Simulation summary

Cd3ZnNb4O14 (110) (C2, no. 5) / DFT (PBEsol) (remark: may be polar) / surface energy per unit area: 1.0 J m⁻²
HfW4C5 (20-23) (P63/mmc, no. 194) / DFT (r2SCAN) / surface energy per unit area: 3.4 J m⁻²